First-principles data

With TASK, we obtain for a dangling-bond center Ga2In≡As• with added Cl near the interface of Al2O3-capped In0.5Ga0.5As(110) (1.0 Å into In0.5Ga0.5As from interface 2, the lower-side (110) In0.5Ga0.5As–Al2O3 interface) (remark: one site in one model; a metastable level in HSE06; a lower structure may be missing; the passivant doesn't stay bonded at the defect; the defect moves or rebonds away from this site; the same calculation in HSE06 missed its lab check) a transition level above valence band of In0.5Ga0.5As (-1/-2) of 0.81 eV.
Calculations on a missing arsenic atom near the interface of In0.5Ga0.5As coherently grown on InP(001) (in the In0.5Ga0.5As, 6.6 Å away from interface 1, site bonded to 2 gallium and 2 indium atoms) with TASK (remark: one site in one model; a metastable level in HSE06; not converged with the cell's size; the same calculation in HSE06 missed its lab check) yield a transition level above valence band of In0.5Ga0.5As (0/-1) of 0.68 eV.